DFT results

rev-vdW-DF2 gives CH₂CHCHCH₂* + O* -> CH₂CHCHCH* + OH* on Ru (10-11) a C-H separation at the saddle point for the dissociating bond of 1.37 Å, a H-O bond length in the transition state (forming bond) of 1.36 Å, an imaginary frequency of the transition state (magnitude, rigid slab) of 1539 1/cm, a total net Bader charge of the adsorbed species in the TS geometry of -1.16 e and a ZPE difference between transition state and initial state of -0.12 eV.
rev-vdW-DF2 predicts that the reaction CH3* + O* → CH2* + OH* on Rh(111) has a C-H separation at the saddle point for the dissociating bond of 1.45 Å, a H-O bond length in the transition state (forming bond) of 1.32 Å, an imaginary frequency of the transition state (magnitude, rigid slab) of 1626 1/cm, a total net Bader charge of the adsorbed species in the TS geometry of -0.84 e and a ZPE difference between transition state and initial state of -0.14 eV.
rev-vdW-DF2 gives cyclo[CCH(O)CHCHCHCH]* → cyclo[CCH(O)CCHCHCH]* + H* on Mo(111) a C-H separation at the saddle point for the dissociating bond of 1.56 Å, an imaginary frequency of the transition state (magnitude, rigid slab) of 1135 1/cm, a total net Bader charge of the adsorbed species in the TS geometry of -2.01 e and a ZPE difference between transition state and initial state of -0.14 eV.
rev-vdW-DF2 gives the reaction HCN* → CN* + H* on Ni/Si-terminated NiSi(010) (axes b < a < c) (remark: the surface itself rearranges) a C-H separation at the saddle point for the dissociating bond of 1.54 Å, an imaginary frequency of the transition state (magnitude, rigid slab) of 757 1/cm, a total net Bader charge of the adsorbed species in the TS geometry of -1.05 e and a ZPE difference between transition state and initial state of -0.16 eV.
rev-vdW-DF2 gives the reaction Ir(EtCp)* + O* → Ir(cyclo[C(CHCH3)CHCHCHCH])* + OH* on Ir(111) a C-H separation at the saddle point for the dissociating bond of 1.58 Å, a H-O bond length in the transition state (forming bond) of 1.09 Å, an imaginary frequency of the transition state (magnitude, rigid slab) of 476 1/cm, a total net Bader charge of the adsorbed species in the TS geometry of -0.30 e and a ZPE difference between transition state and initial state of -0.16 eV.
rev-vdW-DF2 predicts that the surface reaction cyclo[CH₂CH₂CHCHCH](ads) → CpH(ads) + H(ads) on Al/Sc-terminated Al₃Sc(111) has a C-H separation at the saddle point for the dissociating bond of 1.59 Å, an imaginary frequency of the transition state (magnitude, rigid slab) of 842 1/cm, a total net Bader charge of the adsorbed species in the TS geometry of -1.62 e and a ZPE difference between transition state and initial state of -0.18 eV.
rev-vdW-DF2 predicts that CHNH(a) → CNH(a) + H(a) on the Si-terminated (112) face of the tetragonal polymorph of MoSi₂ has a C-H separation at the saddle point for the dissociating bond of 1.69 Å, an imaginary frequency of the transition state (magnitude, rigid slab) of 774 1/cm, a total net Bader charge of the adsorbed species in the TS geometry of -1.79 e and a ZPE difference between transition state and initial state of -0.14 eV.
rev-vdW-DF2 gives CH₃C(CH₂)NCCH₂_ads → CH₃C(CH)NCCH₂_ads + H_ads on silicon-terminated CoSi₂(111) a C-H separation at the saddle point for the dissociating bond of 1.68 Å, an imaginary frequency of the transition state (magnitude, rigid slab) of 611 1/cm, a total net Bader charge of the adsorbed species in the TS geometry of -2.10 e and a ZPE difference between transition state and initial state of -0.16 eV.
rev-vdW-DF2 gives the reaction CHCHCHCHCC* + O* → CCHCHCHCC* + OH* on Cu(111) a C-H separation at the saddle point for the dissociating bond of 1.36 Å, a H-O bond length in the transition state (forming bond) of 1.31 Å, an imaginary frequency of the transition state (magnitude, rigid slab) of 1530 1/cm, a total net Bader charge of the adsorbed species in the TS geometry of -1.66 e and a ZPE difference between transition state and initial state of -0.15 eV.
rev-vdW-DF2 predicts that scission of chemisorbed CH₃CH₂CH₂ into adsorbed CH₃CHCH₂ and adsorbed H on CsCl-type RuSi(110) with Ru/Si termination has a C-H separation at the saddle point for the dissociating bond of 1.57 Å, an imaginary frequency of the transition state (magnitude, rigid slab) of 691 1/cm, a total net Bader charge of the adsorbed species in the TS geometry of -0.11 e and a ZPE difference between transition state and initial state of -0.12 eV.
rev-vdW-DF2 predicts that the reaction CH3CHCH2* → CH3CHCH* + H* on Co(0001) has a C-H separation at the saddle point for the dissociating bond of 1.67 Å, an imaginary frequency of the transition state (magnitude, rigid slab) of 778 1/cm, a total net Bader charge of the adsorbed species in the TS geometry of -0.44 e and a ZPE difference between transition state and initial state of -0.15 eV.
rev-vdW-DF2 predicts that the CH₄* → CH₃* + H* step on the Al-terminated γ-TiAl(110) slab has a C-H separation at the saddle point for the dissociating bond of 1.51 Å, an imaginary frequency of the transition state (magnitude, rigid slab) of 1366 1/cm, a total net Bader charge of the adsorbed species in the TS geometry of -0.71 e and a ZPE difference between transition state and initial state of -0.15 eV.
rev-vdW-DF2 gives H atom transfer from adsorbed CHCCHCCF₂ to the Al-terminated θ-CuAl₂(001) surface, leaving CCCHCCF₂* a C-H separation at the saddle point for the dissociating bond of 2.00 Å, an imaginary frequency of the transition state (magnitude, rigid slab) of 628 1/cm, a total net Bader charge of the adsorbed species in the TS geometry of -4.17 e and a ZPE difference between transition state and initial state of -0.21 eV.